An ordered monolayer of the phosphonic acid C11H26NO3P (R-PO(OH)2 → RPO3H* + ½ H2, R = 11-aminoundecyl) on clean Pt(111) single-crystal surface (3.75 molecules per square nanometre, with 1 in the computational cell) was studied in optB88-vdW on rev-vdW-DF2 geometries (remark: this kind of calculation missed its lab check; such changes were mostly too negative; noisy by about 0.05 eV), where its Φ_coated − Φ_uncoated equals -2.37 eV.